Computed values

[PET-MAD-S 1.6 (machine-learned potential)] Zn2CdInGa2 [P4mm]: cell volume per atom = 19 Å³ per atom